DFT results

RPBE ΔSCF on r²SCAN+rVV10 geometries run on bare Mo(110), F atom (bonded to W, and to Mo of the surface; one of 3 alike) of intact adsorbed WF6, coverage 0.89 per nm² (remark: not checked against measurements; partly dissociated, with a bond stretched by over 18%; at best metastable, as a reacted form is lower) finished: core-level F 1s binding-energy shift (relative to F bonded to W in gaseous WF6, after adding the adsorbate-free surface's work function) = -3.97 eV
r²SCAN+rVV10 run on glassy Si2N2O, reaction Si-O + HBr → Si-Br + H-O of one molecule with one Si-O bond, one site selected for a low-lying transition state and product, d(Si–O) = 1.63 Å, ∠Si–O–Si = 120°, attacked Si with 3 O and 1 N neighbors, leaving O with 2 Si (remark: barely checked against measurements; a learned potential made the glass; probably about 0.2 eV too low, to judge by coupled cluster on molecules; the attacked bond doesn't fully break) finished: transition-state energy (relative to the free gas and the empty glass) = 0.47 eV, activation barrier (from the molecule's lowest state beside the bond) = 0.23 eV
r²SCAN+rVV10 run on otherwise clean GaN(11-20), reaction NH3(g) + H* → NH2* + H2(g) (exchange with a surface group; the molecule's H atom bonds to the surface group's H atom, and the rest of the molecule stays on the surface) at a surface Ga atom, 1.14 nm² cell (remark: not checked against measurements) finished: adsorption energy before reaction (negative if bound) = -1.92 eV, reaction energy (from the separated reactants to the separated products) = -0.16 eV, reaction energy (from the separated reactants to the adsorbed products, before desorption) = -0.24 eV, desorption energy of the gaseous product = 0.08 eV
CCSD(T)//ωB97X-D3(BJ) run on gas-phase reaction SiF4 + N2H4 → SiF3NHNH2 + HF finished: reaction enthalpy at 298 K = 71.8 kJ/mol
binary-encounter-Bethe (BEB) theory on Hartree-Fock orbitals with an ωB97M-V threshold run on gaseous MoCl2(PMe3), name: dichloro(trimethylphosphine)molybdenum (remark: not checked against measurements; Hartree-Fock's electronic state may differ from DFT's) finished: peak total electron-impact ionization cross section = 23.3 Å², electron energy at the peak of the ionization cross section = 70 eV
DFT-HSE06 run on β-gallia, defect pair of a germanium-for-gallium substitution and interstitial oxygen, lowest formation energy configuration for each q (remark: not checked against measurements) finished: relaxation volume (charge +1, Fermi level at the valence band top) = 7.1 Å³, relaxation volume (charge +1, Fermi level at the conduction band bottom) = 14.5 Å³, slope of the formation energy with tensile biaxial strain in the (001) plane (charge +1, Fermi level at the valence band top) = -119 meV/%, slope of the formation energy with tensile strain under uniaxial stress along [100] (charge +1, Fermi level at the valence band top) = 22 meV/%
r²SCAN on r²SCAN+rVV10 geometries run on wurtzite AlN with an aluminum vacancy at a 180° domain wall on the (10-10) plane, zigzag IDB*, defect charge -3 e, 1 defect/185 Å² of domain wall (remark: not checked against measurements; uncorrected for its images' field, which can attract the wall) finished: binding energy to the wall (positive if they attract) = 0.694 eV, size of its energy difference between the two domains = 0.000 eV
DFT-r2SCAN run on Ru-site Cu at the commensurate RuAl(110)/3C-SiC(111) heterointerface, Si-terminated on the SiC side, 1.64 nm² of interface per solute atom, surface cell ratio 13:20, relative rotation 16.1°, residual SiC strain 0.8% / -1.3% (remark: this method missed its lab check; an idealized interface, with no sites tried inside the SiC; the host has moments that may be an artifact; includes a transfer of charge that parted faces wouldn't have) finished: Rice-Wang change in the work of separation per solute atom (negative if embrittling) (solute on the SiC fracture surface) = 1.36 eV, change in the work of separation per area (solute on the SiC fracture surface) = 0.13 J/m²
optB88-vdW//rev-vdW-DF2 run on surface reaction BF* + H* → HF* + B* on the Ru(0001) surface (remark: not checked against measurements) finished: reaction energy (each species adsorbed separately) = 2.11 eV
DD-PBE0 on HSE06 geometries run on diamond cubic Si [Fd-3m], vacancy of Si next to interstitial F, charge 0, spin 1/2, about Cs symmetry, nucleus: F with 1 Si at 1.64 Å, part of the defect, 2.88 Å from the atom with the most spin finished: isotropic ¹⁹F hyperfine coupling a = 115 MHz, axial ¹⁹F hyperfine coupling b (A∥ = a + 2b) = 15.6 MHz, net spin on the atom (in its Voronoi cell) = 0.037 electrons
LAK ΔSCF on r²SCAN geometries run on amorphous mixed oxide of indium, gallium and zinc in the atomic proportions 10:1:1, O atom (of those within 4 Å) whose 1s level changes most at an O vacancy holding two H (charge 0) (remark: not checked against measurements; a learned potential made the glass) finished: core-level O 1s binding-energy shift (relative to its element's mean in the defect-free film, mean over 4 sites) = -0.07 eV, core-level O 1s binding-energy shift (relative to its element's mean in the defect-free film, lowest of 4 sites) = -0.70 eV, core-level O 1s binding-energy shift (relative to its element's mean in the defect-free film, highest of 4 sites) = 0.36 eV, scatter (1σ) of the core-level O 1s binding-energy shift (over 4 sites) = 0.45 eV
r²SCAN-D4//ωB97X-D3(BJ) run on the gas-phase dissociative ionization e⁻ + Ge(GeH3)Cl3 → Ge(GeH3)Cl2⁺ + Cl + 2 e⁻ (remark: not checked against measurements) finished: thermochemical threshold energy at 0 K = 11.36 eV
B3LYP-D4/C-PCM run on aqueous cleavage of the Si-O bond of Si(OH)2-O in the ring Si(OH)2O(SiH2O)4 (a cluster model of SiO2) by H3PO4, 1 M etchant, 3 more waters treated explicitly, associative channel (remark: this method missed its lab check) finished: Gibbs energy rise at 25 °C (between the two points that set ωB97M-V's barrier) = 61.8 kJ/mol
r²SCAN-D4//PBE0-D3(BJ) run on gas-phase reaction cymene → cyclo[C(C(CH2)(CH3))CHCHC(CH3)CHCH] + H2, cymene: p-cymene (remark: not checked against measurements) finished: reaction enthalpy at 298 K = 114.0 kJ/mol
r²SCAN+rVV10 run on initially clean Rh(100) after adsorption of 13.9 O atoms per nm², surface area of 1.15 nm² per cell (remark: a rebuilt layer, which a real surface needn't reach; from a provisional projection; its electronic state is in doubt) finished: mean ICOHP of the intact back bonds to Rh before the modification (surface Rh bonded to 3 O of the added atoms) = -1.35 eV, mean ICOHP of the intact back bonds to Rh after the modification (surface Rh bonded to 3 O of the added atoms) = -0.90 eV
r²SCAN+rVV10 run on amorphous SiO2 with 4.1 OH/nm², reaction Ru(cymene)(chd) → Ru(cymene)* + chd (with further changes of bonds; Ru(cymene)(chd) = (1,3-cyclohexadiene)(p-cymene)ruthenium), A = 1.45 nm² per cell (remark: not checked against measurements; one patch of a glass that a learned potential made; the slab has a lower form) finished: reaction energy (from the separated reactants to the separated products, with the surface annealed) = 0.88 eV
r²SCAN ΔSCF on r²SCAN+rVV10 geometries run on amorphous InGaZnO4 with 6.9 OH groups/nm², C atom (in C6H18N3Si; bonded to 3 H and N; one of 6 alike) of reacted SiH(NMe2)3 (split into C6H18N3Si (on O) and H (on Ga)), surface coverage 0.86 nm⁻² (remark: its lab check passed, but had no case like this; one small patch, and a learned potential made the glass; the surface is metastable, as it has a lower form; other products may be lower) finished: core-level C 1s binding energy (from the vacuum level of the adsorbate-free surface, calibrated to one measured line) = 290.74 eV
rev-vdW-DF2 run on reaction Ru(CH3C(CH)C(CH2)CH3)(CO)3* → Ru(CO)3* + CH3C(CH)C(CH2)CH3* on Ru/Si-terminated CsCl-type RuSi(110) (remark: this method missed its lab check; the barrier may be too low, as DFT didn't follow the whole path) finished: activation barrier from the adsorbed reactant = 0.42 eV
HSE06-D3(BJ)//r²SCAN+rVV10 with a ωB97M-V cluster correction run on β-Si3N4(0001) with mixed NH2 (6.0 per nm²) and NH (6.0 per nm²) termination, reaction N-H* + MoCl5 → N-MoCl4* + HCl (first ligand exchange), A = 1.50 nm² per surface cell (remark: not checked against measurements) finished: adsorption energy before reaction (negative if bound) = -1.45 eV, reaction energy (from the separated reactants to the adsorbed products, before desorption) = -1.28 eV
DD-RSH-CAM run on Cu2O [Pn-3m], interstitial Cr (remark: this charge state isn't settled) finished: distance from the Cr atom to its nearest neighbour, O (charge +4) = 1.95 Å, distance from the Cr atom to its nearest neighbour, O (charge 0) = 1.95 Å
ωB97M-V/SMD//B3LYP-D4 run on second transition state in the aqueous cleavage of the Si-O bond of Si(OSi(OH)3)2(OH)-OSi(OH)3 (a cluster model of SiO2) by acid hydrolysis with H3O⁺, 3 further explicit waters, etchant at 1 mol/L, associative path; at this point: H transfer finished: Si-O Wiberg bond order (bond to the leaving group) = 0.44, intrinsic atomic orbital charge on the central Si = 1.90 e, intrinsic atomic orbital charge on the leaving O = -0.92 e
LAK on r²SCAN geometries run on amorphous In-Ga-Zn oxide (In:Ga:Zn = 4:2:3), O atom (bonded to 2 In, 1 Ga and 1 Zn; 2.88 Å from the defect) at an O vacancy holding one H (charge +1; as H on metal; the missing O was bonded to 1 In, 1 Ga and 1 Zn; nearest metals Ga at 1.8 Å, In at 2.1 Å, Zn at 2.4 Å, In at 3.2 Å and Zn at 3.3 Å) (remark: such values missed their lab check; a learned potential made the glass) finished: quadrupole coupling C_Q of ¹⁷O = 2.34 MHz
harmonic transition-state theory on rev-vdW-DF2 run on surface reaction AlH3Br(ads) + TaBr4(ads) → TaHBr4(ads) + AlH2Br(ads) on Al-terminated Al3Ta(110) (remark: this method missed its lab check on barriers) finished: log10 of the forward rate constant in s⁻¹ (200 °C, per site at unit coverages) = 2.9, log10 of the forward rate constant in s⁻¹ (300 °C, per site at unit coverages) = 4.7, log10 of the forward rate constant in s⁻¹ (400 °C, per site at unit coverages) = 6.0, log10 of the backward rate constant in s⁻¹ (300 °C, per site at unit coverages) = 6.0
r²SCAN+rVV10 run on layered hexagonal GaN doped with 25 cat% La, held flat, fully relaxed, single Ga36La12N48 SQS (remark: the same calculation in HSE06 missed its lab check) finished: calculated band gap (counting any defect levels) = 1.07 eV
rev-vdW-DF2//r²SCAN+rVV10 run on clean Cu(111), reaction [CH3O3S]* + Ru(EtCp)2 → EtCp* + [CH3O3S]Ru(EtCp) (Ru(EtCp)2 = bis(ethylcyclopentadienyl)ruthenium) at a full inhibitor layer of methanesulfonic acid (bound by MeSO3H → CH3SO3* + ½ H2; 5.4 per nm²), A = 1.48 nm² per cell (remark: not checked against measurements; a higher saddle may lie on the way; a surface atom is drawn up, over an unknown barrier; an inhibitor lifts off the surface, over an unknown barrier; from a constrained structure, not a true saddle; the reference layer relaxed to a lower form; the true top may be higher) finished: transition-state energy (relative to the separated reactants) = 3.22 eV, activation barrier (from the adsorbed state) = 3.81 eV
PW6B95-D3(BJ)//ωB97X-D3(BJ) run on homogeneous gas reaction in which IrCl(CO)2 oxidatively adds H2O to afford IrH(OH)Cl(CO)2 (remark: the same calculation in ωB97M-V missed its lab check on transition metals' reaction enthalpies) finished: reaction enthalpy at 298 K = -29.4 kJ/mol
detailed balance with unit sticking on r²SCAN+rVV10//rev-vdW-DF2 run on cyclo[CH(SiH3)CHCHCHCH]* on Co/Si-terminated CoSi(100) (remark: the same calculation in rev-vdW-DF2 missed its lab check on binding energies; some starts fell apart, so it may be short-lived; the slab's lower magnetic state isn't used) finished: log10 of the desorption rate constant in s⁻¹ (200 °C) = -6.9, log10 of the desorption rate constant in s⁻¹ (300 °C) = -2.5, log10 of the desorption rate constant in s⁻¹ (400 °C) = 0.6
B2GP-PLYP-D3(BJ)//ωB97X-D3(BJ) run on the gas-phase dissociative ionization e⁻ + CF3CH2 → CF3CH⁺ (rearranged) + H + 2 e⁻, parent molecule: 2,2,2-trifluoroethyl radical (remark: not checked against measurements) finished: thermochemical threshold energy at 0 K = 12.40 eV
r²SCAN + transition-state theory with r²SCAN vibrations run on Hf2Si [I4/mcm], 0.2 at.% excess Si (remark: this method missed its lab check on diffusion in compounds; a lower path may exist) finished: Arrhenius activation energy at 300 °C of the net-transport (not tracer) diffusivity of Hf (in the basal plane) = 5.08 eV, log10 of the net-transport (not tracer) diffusivity of Hf in cm²/s at 100 °C (in the basal plane) = -70.0, log10 of the net-transport (not tracer) diffusivity of Hf in cm²/s at 300 °C (in the basal plane) = -46.1, log10 of the net-transport (not tracer) diffusivity of Hf in cm²/s at 400 °C (in the basal plane) = -39.4, prefactor of the net-transport (not tracer) diffusivity of Hf (in the basal plane) = 0.04 cm²/s, activation volume of the net-transport (not tracer) diffusivity of Hf (in the basal plane) = 1.06 atomic volumes
DFT-r2SCAN run on cubic scandium(III) oxide, carbon interstitial, in the energetically most favorable arrangement on its migration route (remark: a rival form or path lies close; not checked against measurements) finished: lowest principal value of the elastic dipole (positive if it expands the crystal) (charge +4, Fermi level at the valence band top) = 15.3 eV, middle principal value of the elastic dipole (positive if it expands the crystal) (charge +4, Fermi level at the valence band top) = 20.1 eV, highest principal value of the elastic dipole (positive if it expands the crystal) (charge +4, Fermi level at the valence band top) = 22.6 eV
PBE0-D3(BJ) run on gaseous [Mo(OiPr)4]2 (remark: a ground state's spin is unsure) finished: shortest Mo-O distance (centre to ligand) = 1.883 Å, longest Mo-O distance (centre to ligand) = 2.217 Å, intrinsic atomic orbital charge on the central Mo = 1.55 e, Bader charge on the central Mo = 2.27 e, distance between the two central atoms = 3.323 Å
LAK run on Ni2NbAl [Fm-3m] (remark: not checked against measurements; the lattice has imaginary phonons at 295 K in one or more functionals) finished: ballistic conductance per area (across the (001) plane) = 0.565 ×10¹⁵ S/m², ballistic conductance per area (across the (110) plane) = 0.594 ×10¹⁵ S/m², ballistic conductance per area (across the (111) plane) = 0.620 ×10¹⁵ S/m², ballistic conductance per area (mean over all planes) = 0.597 ×10¹⁵ S/m²